Al4Ni3Ru in Cmmm, gold substituting for ruthenium (Au_Ru), site fraction 1/4 by AM05 (remark: doubtful: it includes the strain energy of another functional's geometry) => ΔE_sub 1.0 eV
Pb3SSnTe3 in Cm by PET-MAD-S 1.6 (machine-learned potential) => formation enthalpy -0.5 eV/atom
Br4Cl2NiRb2 in I4/mmm by DFT (r2SCAN) => a 7.148 Å, c 10.34 Å
corundum-type Ga2O3, copper substituting for gallium (Cu_Ga), site fraction 1/16 by DD-RSH-CAM (remark: doubtful) => computed largest gap near EF 5.230 eV [measured: undoped Ga2O3 (α, corundum, R-3c): band gap = 5.1 eV]
B8 AlP, carbon substituting for phosphorus (C_P), site fraction 1/18 by hybrid DFT (HSE06) => density of states within about 0.4 eV of the Fermi energy 0.181 states/eV per atom
ordered Ta0.5Nb0.5MoP2 in P3m1 by DFT (r2SCAN) => formation enthalpy -0.9 eV/atom
Zn2AlInN2O2 in Pc by hybrid DFT (HSE06) => median optical excitation energy 8.804 eV
As3La2NiRh4 in C222, ruthenium substituting for rhodium (Ru_Rh) (site 2 of 3), site fraction 1/12 by DFT (r2SCAN) => a 5.989 Å, lattice parameter b 5.998 Å, c 10.06 Å, mean dopant–neighbour distance over the 4 closest atoms 2.489 Å, ΔV/V (per-atom volumes) -0.126 %
MnB2 in P6/mmm, N substituting for B, 1 in 16 by optB86b-vdW => density of states within about 0.4 eV of the Fermi energy 0.383 states/eV per atom, M_tot per cell 0.001 μ_B, maximum local spin moment 2.134 μ_B
MnNi3 in P63/mmc by DFT (r2SCAN) => density of states within about 0.4 eV of the Fermi energy 0.683 states/eV per atom, electron spin polarization in an energy window around EF -46.59 %, maximum local spin moment 3.667 μ_B [measured: MnNi3 (Pm-3m): ordered moment = 3.2 μB (for Mn, ordered alloy)]
Ba2RaAl3Si3H3 in R3 by PET-MAD-S 1.6 (machine-learned potential) => Voigt–Reuss–Hill shear modulus 33.81 GPa, Hill Young's modulus EH 82.50 GPa, ω_max(Γ) of the simulation cell 1295 cm-1, mixing enthalpy with respect to P3m1 RaAlSiH and P3m1 BaAlSiH -5.974 meV per atom, Hill-averaged Poisson ratio 0.220, polycrystalline longitudinal elastic wave velocity vl 4.717 km/s
O3SnZr in R-3, two-dimensional (2D) nanosheet, 2 ML by TASK => computed band gap Eg 3.5 eV
Ba2OTe in P4/nmm, antimony substituting for tellurium (Sb_Te), 12.5% Sb-doped by HLE16 => M_tot per cell 1.001 μ_B, maximum local spin moment 0.343 μ_B
(100)-oriented KRbS surface in Pnma, film thickness 12.2 Å by r2SCAN+D4+SOC (remark: doubtful: it includes the strain energy of another functional's geometry) => surface formation energy 0.3 J/m²
HgS in P42/mnm, (001) surface, 12.5 Å film by PET-OMAD-S (machine-learned potential) => surface formation energy 0.3 J/m²
(001)-oriented B2MoNi surface in Pnma, film thickness 8.9 Å by DFT (LDA) => WF 4.9 eV
Ge4Ru3W in R3, neutral missing ruthenium atom (V_Ru), 32-atom supercell, elemental reference states by DFT (PBEsol) => defect formation energy 1.0 eV
CaCu2Mg2 in I4/mmm, neutral interstitial copper (Cu_i), 25-atom supercell, elemental reference states by r2SCAN+D3(BJ) => defect formation energy 1.1 eV
(11-20)-oriented BiPTi2 surface in P63/mmc, film thickness 7.3 Å by DFT (PBEsol) => density of states within about 0.2 eV of the Fermi energy 0.749 states/eV per atom
Ge2Si2Sn3 in P1, neutral missing tin atom (V_Sn) (next to 1 Ge and 3 Sn), 28-atom supercell, elemental reference states by DFT (LDA) (remark: doubtful: it includes the strain energy of another functional's geometry) => defect formation energy 2.0 eV
Pb2Sn2SSe3 in P4mm, Bi substituting for Se (site 2 of 3), 1 in 12 by LC-ωPBE (remark: doubtful) => computed E_LUMO − E_HOMO 0.000 eV, M_tot per cell 0.000 μ_B, maximum local spin moment 0.000 μ_B
(001)-oriented Ga2Os surface in Fddd, film thickness 6.5 Å by DFT (r2SCAN) => surface formation energy 2.0 J/m²
Au2CuSn3 in Cmcm, Pt substituting for Au, 25% Pt by rev-vdW-DF2 => density of states within about 0.4 eV of the Fermi energy 0.386 states/eV per atom
Sr3Pd8Au in C2/m, neutral Sr-on-Pd antisite (7-fold site), 36-atom cell, from the pure elements by SevenNet-l3i5 (machine-learned potential) => defect formation energy 0.5 eV
GaPd5Zr in P4/mmm, neutral antisite palladium on the gallium sublattice (Pd_Ga), 28-atom supercell, elemental reference states by PET-MAD-S 1.6 (machine-learned potential) => defect formation energy 2.4 eV
(11-20)-oriented CoGe4Pt surface in R-3m, film thickness 4.1 Å by DFT (r2SCAN) => density of states within about 0.2 eV of the Fermi energy 0.500 states/eV per atom
Al2Co4CrFe in R-3m by DFT (PBEsol) => a 3.984 Å, c 19.50 Å
Co3Pt5 in P4/mmm by DFT (r2SCAN) => net spin moment 1.0 Bohr magnetons per atom
beta-Cr2N in P-31m by BEEF-vdW => density of states within about 0.4 eV of the Fermi energy 1.149 states/eV per atom
Ag2F6Pt in R-3, zinc substituting for silver (Zn_Ag), site fraction 1/8 by mBJ => M_tot per cell 1 μ_B, maximum local spin moment 0.218 μ_B
(010)-oriented AuNSr2 surface in P21/m, film thickness 7.8 Å by DFT (PBEsol) => surface formation energy 0.5 J/m²
Cl3Co in R-3, two-dimensional (2D) nanosheet, 3 ML by rev-vdW-DF2 => hole effective mass (harmonic mean over directions) 2.798 mₑ